DFT results

We ran r²SCAN on tetragonal Ni4Nb4TaP4 [I4/m] and found that its relative area of the {001} form in the equilibrium morphology is 2.4 %.